Zr$_3$Ti$_3$Ge$_2$Si in P$\bar{6}$2m by OFR2 → formation energy from the elements -0.8 eV atom⁻¹
Ti$_3$Nb$_3$W$_2$Al$_4$ in I4/mmm by PBEsol → formation energy from the elements -0.2 eV atom⁻¹